{"formula": "IrPt3Sb8", "sg": "R-3", "xc": "r²SCAN", "ε_2 at 0.5 eV excluding the intraband (Drude) term": 26, "ε_2 at 0.75 eV excluding the intraband (Drude) term": 6.8, "ε_2 at 1 eV excluding the intraband (Drude) term": 7.4, "ε_2 at 1.25 eV excluding the intraband (Drude) term": 13, "ε_2 at 1.5 eV excluding the intraband (Drude) term": 15, "ε_2 at 2 eV excluding the intraband (Drude) term": 26}
{"formula": "Sr2CoN", "sg": "P4/mmm", "xc": "r2SCAN+rVV10", "ε_2 at 3 eV excluding the intraband (Drude) term": 4.9, "ε_2 at 5 eV excluding the intraband (Drude) term": 3.1}
{"formula": "Ba2Au3Sn", "sg": "Pmm2", "xc": "r²SCAN", "ε_2 at 3 eV excluding the intraband (Drude) term": 4.9, "ε_2 at 5 eV excluding the intraband (Drude) term": 6.6}
{"formula": "SrLaAu2", "sg": "P4/mmm", "xc": "r²SCAN", "ε_2 at 0.5 eV excluding the intraband (Drude) term": 34, "ε_2 at 0.75 eV excluding the intraband (Drude) term": 20, "ε_2 at 1 eV excluding the intraband (Drude) term": 14, "ε_2 at 1.25 eV excluding the intraband (Drude) term": 14, "ε_2 at 1.5 eV excluding the intraband (Drude) term": 12, "ε_2 at 2 eV excluding the intraband (Drude) term": 8.1}
{"formula": "TbCuPb", "sg": "P63mc", "xc": "r²SCAN", "ε_2 at 0.5 eV excluding the intraband (Drude) term": 1.8, "ε_2 at 0.75 eV excluding the intraband (Drude) term": 4.7, "ε_2 at 1 eV excluding the intraband (Drude) term": 23, "ε_2 at 1.25 eV excluding the intraband (Drude) term": 18, "ε_2 at 1.5 eV excluding the intraband (Drude) term": 18, "ε_2 at 2 eV excluding the intraband (Drude) term": 35}
{"formula": "CaGaBi2", "sg": "P4/nmm", "xc": "r2SCAN+rVV10", "ε_2 at 3 eV excluding the intraband (Drude) term": 19, "ε_2 at 5 eV excluding the intraband (Drude) term": 6.3}
{"formula": "CaNbO3", "sg": "R3c", "xc": "r²SCAN", "ε_2 at 3 eV excluding the intraband (Drude) term": 0.69, "ε_2 at 5 eV excluding the intraband (Drude) term": 1.5}
{"formula": "Ca2Ag2In", "sg": "P4/mbm", "xc": "r²SCAN", "ε_2 at 3 eV excluding the intraband (Drude) term": 5.2, "ε_2 at 5 eV excluding the intraband (Drude) term": 3.5}
{"formula": "BaSr5Ag6", "sg": "Cmmm", "xc": "r²SCAN", "ε_2 at 3 eV excluding the intraband (Drude) term": 6.9, "ε_2 at 5 eV excluding the intraband (Drude) term": 3.4}
{"formula": "Rh3InAl2", "sg": "P4/mmm", "xc": "r²SCAN", "ε_2 at 3 eV excluding the intraband (Drude) term": 11, "ε_2 at 5 eV excluding the intraband (Drude) term": 5.7}
{"formula": "Ba2Ag5Al4Ge", "sg": "Amm2", "xc": "r²SCAN", "ε_2 at 3 eV excluding the intraband (Drude) term": 15, "ε_2 at 5 eV excluding the intraband (Drude) term": 4.7}
{"formula": "Hf5ZrZn6", "sg": "Immm", "xc": "r²SCAN", "ε_2 at 3 eV excluding the intraband (Drude) term": 14, "ε_2 at 5 eV excluding the intraband (Drude) term": 7.4}